First-principles data

DFT-r2SCAN gives inverse perovskite lithium barium fluoride a formation energy from the elements of -3.80 eV per atom.